DFT results

CuMnHfSe4 (Imma), (011) surface, ending in half a plane of Mn over Cu | r2SCAN | tensile surface stress τ averaged over in-plane directions: 0.1 N/m
Ag2PdIrF8 (P-1), (110)-oriented surface, top layer F, then F, F and AgF | r2SCAN | tensile surface stress τ averaged over in-plane directions: 0.5 N/m